Computed values

compound; space group; method; remark; ΔE relative to R3 [meV/atom]
AlGaO3; No. 62; r2SCAN+D4; doubtful: it includes the strain energy of another functional's geometry; 85.91